Simulation summary

Crystal  Space group  Case  Functional  Remark  Result
surface-fluorinated rutile GeO2(110) with F coverages of 5.6 nm⁻² (terminal) and 5.6 nm⁻² (bridging)  -  etch step *GeF + *O + HF(g) + H2O(g) → *GeF-F + *O-H + H2O(g) (HF splitting its H-F bond over GeF and O, with H2O as the proton's relay), periodic surface cell, 1.07 nm² in area  ωB97M-V//r2SCAN+rVV10  not checked against measurements; other bonds change too; sensitive to the slab's thickness  ΔE_rxn (separated reactants → separated products) 1.11 eV; reaction energy to the adsorbed products, referenced to the separated reactants, excluding desorption 1.03 eV; reaction energy of the product desorption step 0.08 eV
wurtzite GaN with Zn on 8.33% of the cation sites and Ti on 8.33% of the cation sites  -  stress-free, one quasi-random Ga40Zn4Ti4N48 cell, single domain  HSE06  the same calculation in r2SCAN+rVV10 missed its lab check  piezoelectric coefficient d33 3.3 pm/V; piezoelectric coefficient d31 -1.5 pm/V; piezoelectric coefficient d15 -2.5 pm/V; effective piezoelectric coefficient d33,f of a clamped film along c 2.39 pm/V
4H-SiC (P63mc) at a substitutional Al doping level of 7.6×10²⁰/cm³ (1.56% of C lattice sites)  -  neutral dopant in a periodic supercell, hexagonal site with 4 Si neighbors, undoped r2SCAN lattice parameters, 3m site symmetry, without SOC  TASK on r2SCAN geometries  not checked against measurements; another form is close in energy, and other methods may prefer it; one dopant per cell can't show mixed charge states  number of itinerant carriers in the host bands per dopant 0.00
Pt2B  P63/mmc  -  r2SCAN+rVV10//rev-vdW-DF2  not checked against measurements  temperature-dependent free energy of formation evaluated at 200 °C in the harmonic approximation -0.219 eV/atom; temperature-dependent free energy of formation evaluated at 300 °C in the harmonic approximation -0.225 eV/atom; temperature-dependent free energy of formation evaluated at 400 °C in the harmonic approximation -0.230 eV/atom
random diamond-cubic Si0.167Ge0.833 alloy  -  -  r²SCAN  -  a0 5.635 Å; average bond length between germanium atoms 2.454 Å; mean Ge-Si bond length 2.413 Å; average bond length between silicon atoms 2.372 Å
H2S/Cu(100), clean surface  -  0.99 intact molecules per nm²  r2SCAN+rVV10  -  length of the shortest adsorbate-to-surface S-Cu bond 2.34 Å; largest change in S–H bond distance upon adsorption 0.009 Å
gaseous HSCH2CH2SH  -  name: 1,2-ethanedithiol  PBE0-D3(BJ)//ωB97X-D3(BJ)  -  vertical ionisation energy (VIE) 8.95 eV; adiabatic ionization energy 8.32 eV
amorphous In-Zn oxide (In:Zn = 1:1)  -  Zn atom (bonded to 4 O; 3.46 Å from the defect) at an O vacancy holding one H (charge +1; as H on metal; the missing O was bonded to 2 In and 1 Zn; nearest metals Zn at 1.9 Å, In at 1.9 Å, In at 2.1 Å, Zn at 3.4 Å and Zn at 3.5 Å)  r²SCAN  such values missed their lab check; a learned potential made the glass  ⁶⁷Zn C_Q 23.7 MHz; ηQ 0.69
zinc blende Al0.67Sc0.33N with La on 8.33% of the cation sites  -  stress-free, one quasi-random Al28Sc16La4N48 cell  r²SCAN  not checked against measurements  a lattice parameter 4.632 Å
shorted metal/AlN/metal structure ((0001)-oriented wurtzite film, Ru(0001) electrodes)  -  10 cation planes thick, hcp Ru strained to fit the film, abrupt single-domain model  PBEsol on r2SCAN+rVV10 geometries  the same calculation in HSE06 missed its lab check; sensitive to the k-mesh  electron injection barrier at the electrode from which the polarization points away 2.52 eV; Φn (P pointing toward the interface) 2.71 eV; hole SBH at the interface on the tail side of the polarization vector 1.71 eV; p-type SBH (polarization into the interface) 1.52 eV
(111) facet of MgO, hydroxylated to 13.1 bridging OH per nm²  -  O atom (bonded to O of the surface; accepting 2 H bonds from O) of adsorbed atomic O, adsorption density 1.09 nm⁻²  HSE06 ΔSCF on r2SCAN+rVV10 geometries  at best metastable, as a reacted form is lower; less sure, as electrons probably drifted into a level that the hole pulls down  oxygen 1s ionisation energy referred to the adsorbate-free surface's vacuum level after calibration against a single measured line 533.93 eV; O 1s core-level shift with respect to the substrate line 1.84 eV
fluorine interstitial defect in a-Ga-Zn-O, Ga/Zn = 5/1  -  charge -1, as a fluoride ion, with F bonded to Ga at 1.87 Å  r²SCAN  a learned potential made the glass  highest harmonic vibrational frequency of the defect atoms (host fixed) 461 cm-1; Bader charge on that F atom -0.81 e
Si-O bond breaking by OH⁻(aq) in SiO2 modeled as a Si(OH)2F-OSi(OH)3 cluster  -  no further explicit waters, etchant at 1 mol/L, associative path  r2SCAN-D4/SMD//B3LYP-D4  this method missed its lab check; with so few waters the separated reactants lie too high, so the etchant seems too reactive  Gibbs energy change ΔG for forming the prereaction complex from the separated reactants at 25 °C -87.3 kJ/mol; Gibbs free energy difference ΔG at 25 °C of transition state 1 (Si-O formation accompanied by H transfer) with respect to the sum of the isolated reactants -54.1 kJ/mol; ΔGIM relative to the sum of the isolated reactants (adduct intermediate, T = 25 °C) -88.7 kJ/mol; relative free energy of TS2 at 25 °C (Si-O cleavage, separated reactants taken as zero) -52.2 kJ/mol; Gibbs free energy change from the separated reactants to the product complex at 25 °C -71.9 kJ/mol
t-PbTiO3(001) (space group P4mm) between Ru-terminated RuAl(001) electrodes in short circuit  -  tFE = 17 cation layers, TiO2-terminated, RuAl (CsCl type) strained to the FE lattice, sharp interfaces, single domain  r2SCAN+rVV10  not checked against measurements  minimum in-plane principal strain applied to the electrode to match the film (positive for tension) -8.0 %; higher principal misfit strain in the electrode fitted to the film (+ tensile, − compressive) -8.0 %
GeAsSe  Pnna  Cu_i, best-case growth conditions for incorporation, μ_Cu = -0.12 eV with the elemental standard state as zero  r2SCAN+rVV10 with HSE06 band edges  a lower state may be missing; not checked against measurements  formation energy at the VBM for charge state +1 -0.57 eV; formation energy at the VBM for charge state 0 1.35 eV; defect formation energy at mid-gap 0.56 eV
the gas-phase dissociation Ir(cod) → Ir + cod  -  cod: 1,5-cyclooctadiene  PBE0-D3(BJ)//ωB97X-D3(BJ)  not checked against measurements; includes a large, rough spin-orbit shift  bond dissociation energy at 0 K 3.30 eV
Sc(CH3)Cp2 adsorbed on Al/Sc-terminated Al3Sc(111)  -  -  r2SCAN+rVV10//rev-vdW-DF2  the same calculation in rev-vdW-DF2 missed its lab check; some starts fell apart, so it may be short-lived  formation energy E_f with respect to solid scandium and gaseous CH4 and H2 9.76 eV
ZrC  Fm-3m  Ru_C, element-rich limits at μi = μi(pure element) or where a vacancy formation energy reaches zero, other compounds neglected  optB86b-vdW on r2SCAN geometries  not checked against measurements  Ru impurity formation energy in the Zr-rich limit, referenced to bulk Ru 5.10 eV; Ru impurity formation energy in the C-rich limit, referenced to bulk Ru 6.29 eV
0°-aligned MoS2 bilayer undergoing interlayer slip from AbA-BcB to AbA-CaC stacking  -  stacking sequence read from the bottom up, capital letters denote anions  optB86b-vdW  not checked against measurements; sensitive to the choice of valence shells  interlayer binding energy per unit area 25.02 meV/Å²; energy barrier to lateral sliding of the layers 15.43 meV per unit cell; interlayer sliding barrier per unit area 1.783 meV/Å²; peak interlayer shear stress τ_max 495 MPa
In2O3 (amorphous)  -  In atom (with a share of the trapped electrons; neighbours O at 2.05, 2.07 and 2.29 Å; nearest metal In at 2.87 Å; 1.62 Å from the defect) at an O vacancy (charge 0; the missing O was bonded to 4 In; nearest metals In at 1.6 Å, In at 1.8 Å, In at 2.2 Å, In at 2.5 Å and In at 3.6 Å)  r²SCAN  a learned potential made the glass  change in s-orbital occupation in the atomic sphere relative to the same atom in the defect-free structure 0.15
methylated amorphous SiO2 with 2.8 × 10¹⁴ Si-CH3/cm² and 1.4 × 10¹⁴ OH/cm² (SiOCH model)  -  reaction O-H* + RuCpEt(CO)2 → O-Ru(C5H5)(CO)2* + C2H6 (RuCpEt(CO)2 = dicarbonyl(cyclopentadienyl)(ethyl)ruthenium) at a full inhibitor layer of bis(dimethylamino)dimethylsilane (bound by SiMe2(NMe2)2 + H* → SiC4H12N* + C2H7N; 0.7 per nm²), 1.45 nm² of surface per supercell  rev-vdW-DF2//r2SCAN+rVV10  not checked against measurements; one patch of a glass that a learned potential made; the slab may have a lower form  reaction energy from the separated reactants to the adsorbed products -0.10 eV
aqueous cleavage of the Ge-O bond of GeH2(GeH3)-OH (a cluster model of germanium) by F⁻  -  3 additional explicit water molecules, 1 M etchant, associative mechanism  PBE0-D3(BJ)/SMD//B3LYP-D4  this method missed its lab check; no saddle was found, so a constrained structure stands in for it  relative Gibbs energy of TS1 (Ge-F formation, 25 °C, separated reactants taken as zero) 66.8 kJ/mol; relative free energy of TS2 at 25 °C (Ge-O cleavage, separated reactants taken as zero) 78.5 kJ/mol
isolated neutral Ni–Sb atom pair  -  lowest state found, referenced to the free atoms  scalar-relativistic r2SCAN  not checked against measurements  interaction energy at a separation of 0.7 Å 659.5 eV; interaction energy at a separation of 0.8 Å 403.4 eV; interaction energy at a separation of 0.9 Å 253.5 eV; interaction energy at a separation of 1 Å 158.3 eV; interaction energy at a separation of 1.1 Å 97.87 eV; interaction energy at a separation of 1.2 Å 60.64 eV
GaP  F-43m  Y on Ga's site at the intrinsic stacking fault on (111), charge 0  r2SCAN (VASP)  not checked against measurements  ΔE_seg (site adjacent to the fault plane, nearest position, negative = segregation favored) -0.198 eV; change in the fault energy per 1% of sites (of the Ga sites, estimated for a dilute random solution) -3.6 mJ/m²